Simulation summary

1. tetragonal CaLaH5 (#109): r²SCAN m* of holes parallel to the (001) plane 0.46 mₑ, mh* along c 0.45 mₑ
2. orthorhombic TlCoNpS3 (#63): r²SCAN mh* along c 2.1 mₑ, effective hole mass parallel to a 3.8 mₑ